First-principles data

We ran r²SCAN on Ba3Ag (Immm) and found that its saturation magnetic polarisation J_s is 0.032 T and its P(E_F) is 40 %.

We ran r²SCAN on La2Y4Sn3O2 (I4/mmm) and found that its saturation magnetic polarisation J_s is 0.051 T and its P(E_F) is 22 %.

We ran r2SCAN+U on CoTa3(PO4)6 (P1) and found that its saturation magnetic polarisation J_s is 0.098 T.

We ran r2SCAN+U on Ac3CoO6 (Cmc2_1) and found that its saturation magnetic polarisation J_s is 0.27 T.